Sb2GaAs3 (No. 156) | LDA | near-Fermi-level density of states (DOS, window half-width ≈ 0.2 eV) 0.235 states/eV per atom